Calculations on C4NZr5 [No. 71] with DFT (PBEsol) yield a K_0 of 244 GPa. Calculations on B substituting for C in HfTa2AlC2 [P63/mmc] (1 in 16) with r2SCAN+SOC yield a density of states within about 0.4 eV of the Fermi energy of 0.257 states/eV per atom.